DFT (PBEsol) run on tetragonal ordered Hf0.5Ti0.5FeIrGa [P-4m2], neutral Ti vacancy (VTi), 32-atom supercell finished: near-Fermi-level density of states (DOS, window half-width ≈ 0.4 eV) = 0.482 states/eV per atom, degree of spin polarisation around E_F = -26.50 %, total magnetization of the cell = 3.607 μ_B, largest on-site spin moment = 1.322 μ_B
r2SCAN meta-GGA run on BaMgIn3 [I4mm], neutral In vacancy (5-fold site), 25-atom cell finished: near-Fermi-level density of states (DOS, window half-width ≈ 0.4 eV) = 0.415 states/eV per atom